[HSE] substitutional Si on the C site near the SiO2/4H-SiC(1-100) interface, 2.1 Å into the 4H-SiC from interface 2, at a site bonded to 4 Si (remark: one site in one model): net spin moment (charge state 0) = 0.00 μB, length of the Si atom's shortest bond, to C (charge state 0) = 1.861 Å, intrinsic atomic orbital (IAO) charge of the Si atom (charge state 0) = 0.81 e
[HSE] near-interface V_O–F defect in the m-HfO2(001)/a-SiO2 stack, 5.9 Å into the monoclinic HfO2 from interface 1 (remark: one site in one model): net spin moment (charge state -1) = 0.00 μB, length of the F atom's shortest bond, to Hf (charge state -1) = 2.188 Å, intrinsic atomic orbital (IAO) charge of the F atom (charge state -1) = -0.48 e